{"formula": "gaseous CoF2(NH2)", "case": "name: amidodifluorocobalt", "xc": "ωB97X-D3(BJ)", "Hirshfeld partial charge on cobalt [e]": 0.55, "Hirshfeld charge q(F) per atom [e]": -0.29, "stockholder (Hirshfeld) charge on the amido ligand [e]": 0.04, "Hirshfeld spin population on the Co atom": 2.96, "spin population (Hirshfeld) of each fluorine atom": 0.24, "Hirshfeld spin population on the NH2 ligand": 0.57}